{"compound": "cubic scandium trialuminide", "space_group": "#221", "system": "freestanding 0.72-nm-thick (110)-oriented thin film, 5 atomic planes, Al termination on each side, ordered Cl adsorption on the top surface at 4.2 atoms nm⁻², [001] transport at 300 K", "method": "PBEsol on rescaled r2SCAN geometries", "remark": "not checked against measurements", "Sharvin conductance per width GSh/W at a Fermi-level offset of -0.2 eV [G₀/nm]": 5.81, "Sharvin conductance per width GSh/W at a Fermi-level offset of -0.1 eV [G₀/nm]": 6.35, "Sharvin conductance per width GSh/W at a Fermi-level offset of +0.1 eV [G₀/nm]": 5.82, "Sharvin conductance per width GSh/W at a Fermi-level offset of +0.2 eV [G₀/nm]": 5.53}
{"compound": "tetragonal tungsten disilicide", "space_group": "#139", "system": "freestanding 0.68-nm-thick (110)-oriented thin film, at 300 K, for charge transport in the [11̄0] direction in a slab of 3 atomic planes", "method": "r²SCAN", "remark": "not checked against measurements", "Sharvin conductance per width GSh/W at a Fermi-level offset of -0.2 eV [G₀/nm]": 8.48, "Sharvin conductance per width GSh/W at a Fermi-level offset of -0.1 eV [G₀/nm]": 8.16, "Sharvin conductance per width GSh/W at a Fermi-level offset of +0.1 eV [G₀/nm]": 5.10, "Sharvin conductance per width GSh/W at a Fermi-level offset of +0.2 eV [G₀/nm]": 4.03}
{"compound": "cubic ruthenium monosilicide", "space_group": "#221", "system": "freestanding 0.73-nm-thick (100)-oriented thin film, thickness 5 atomic layers, two Si-terminated surfaces, T = 300 K, I ∥ [011]", "method": "RPBE on rescaled r2SCAN geometries", "remark": "not checked against measurements", "Sharvin conductance per width GSh/W at a Fermi-level offset of -0.2 eV [G₀/nm]": 7.61, "Sharvin conductance per width GSh/W at a Fermi-level offset of -0.1 eV [G₀/nm]": 8.20, "Sharvin conductance per width GSh/W at a Fermi-level offset of +0.1 eV [G₀/nm]": 7.50, "Sharvin conductance per width GSh/W at a Fermi-level offset of +0.2 eV [G₀/nm]": 7.07}
{"compound": "orthorhombic nickel monosilicide", "space_group": "#62", "system": "freestanding 1.84-nm-thick (010)-oriented thin film, slab of 11 atomic layers, ordered O adlayer (3.5 atoms/nm²) on the top surface, 300 K, transport along [001]", "method": "RPBE on rescaled r2SCAN geometries", "remark": "not checked against measurements", "Sharvin conductance per width GSh/W at a Fermi-level offset of -0.2 eV [G₀/nm]": 7.05, "Sharvin conductance per width GSh/W at a Fermi-level offset of -0.1 eV [G₀/nm]": 7.75, "Sharvin conductance per width GSh/W at a Fermi-level offset of +0.1 eV [G₀/nm]": 7.73, "Sharvin conductance per width GSh/W at a Fermi-level offset of +0.2 eV [G₀/nm]": 7.94}
{"compound": "cubic tungsten", "space_group": "#229", "system": "freestanding 1.79-nm-thick (110)-oriented thin film, at 300 K, for charge transport in the [11̄1̄] direction in a slab of 8 atomic planes", "method": "PBEsol + non-self-consistent spin-orbit coupling on rescaled r2SCAN geometries", "remark": "not checked against measurements", "Sharvin conductance per width GSh/W at a Fermi-level offset of -0.2 eV [G₀/nm]": 22.0, "Sharvin conductance per width GSh/W at a Fermi-level offset of -0.1 eV [G₀/nm]": 22.4, "Sharvin conductance per width GSh/W at a Fermi-level offset of +0.1 eV [G₀/nm]": 24.4, "Sharvin conductance per width GSh/W at a Fermi-level offset of +0.2 eV [G₀/nm]": 25.6}
{"compound": "Ir", "space_group": "Fm-3m", "system": "free-standing 2.31 nm thick (100) film, 12 atomic layers, 300 K, current along [011]", "method": "PBEsol on rescaled r2SCAN geometries", "remark": "not checked against measurements", "Sharvin conductance per width GSh/W at a Fermi-level offset of -0.2 eV [G₀/nm]": 47.0, "Sharvin conductance per width GSh/W at a Fermi-level offset of -0.1 eV [G₀/nm]": 46.8, "Sharvin conductance per width GSh/W at a Fermi-level offset of +0.1 eV [G₀/nm]": 50.8, "Sharvin conductance per width GSh/W at a Fermi-level offset of +0.2 eV [G₀/nm]": 50.7}
{"compound": "hexagonal molybdenum phosphide", "space_group": "#187", "system": "freestanding 1.13-nm-thick (112̄0)-oriented thin film, at 300 K, for charge transport in the [0001] direction in a slab of 7 atomic planes", "method": "r²SCAN", "remark": "not checked against measurements; magnetic here, unlike the bulk, perhaps spuriously; functionals differ widely on its moments", "Sharvin conductance per width GSh/W at a Fermi-level offset of -0.2 eV [G₀/nm]": 7.95, "Sharvin conductance per width GSh/W at a Fermi-level offset of -0.1 eV [G₀/nm]": 6.96, "Sharvin conductance per width GSh/W at a Fermi-level offset of +0.1 eV [G₀/nm]": 7.25, "Sharvin conductance per width GSh/W at a Fermi-level offset of +0.2 eV [G₀/nm]": 8.48}
{"compound": "cubic niobium", "space_group": "#229", "system": "freestanding 0.67-nm-thick (111)-oriented thin film, at 300 K, for charge transport in the [101̄] direction in a slab of 7 atomic planes", "method": "PBEsol on rescaled r2SCAN geometries", "remark": "not checked against measurements; functionals differ widely on its moments", "width-normalised Sharvin conductance GSh/W [G₀/nm]": 6.00, "ballistic conductance per unit area [×10¹⁵ S/m²]": 0.700, "area-normalized ballistic conductance relative to bulk": 0.366, "ratio of electrical conductivity to that of the bulk for a common constant relaxation time": 0.211}